First-principles data

When InGa5P3As3 (Pm, No. 6) (+2% uniaxial strain along [001]) is calculated with MACE-MPA-0+D3(BJ) (machine-learned potential), the cell volume per atom is 22.6 Å³/atom.

When ZrNbTi2Si4 (Cmmm, No. 65) is calculated with PET-OMat-S (machine-learned potential), the cell volume per atom is 16.0 Å³/atom.

We ran PBEsol on Mo6CoAg (Pm-3, No. 200) and found that its cell volume per atom is 14.8 Å³/atom.

We ran SevenNet-0 (machine-learned potential) on Lu2ScAlO6 (I4/m, No. 87) (at 6 GPa) and found that its cell volume per atom is 10.7 Å³/atom.